Computed values

carbon dioxide (space group P6₂22, #180) by mBJ -> electron band mass 0.93 m0